Computed values

R32 Ga7Te10(01-12) on R3m BaTiO3(11-20); r²SCAN+rVV10; work of separation 0.60 J/m²; shortest distance across 1.82 Å; interface dipole 0.62 eV
P21/m TaSe3(001) on Pm-3m SmRh(110); r²SCAN+rVV10; work of separation 1.99 J/m²; shortest distance across 2.43 Å; contact potential 2.24 eV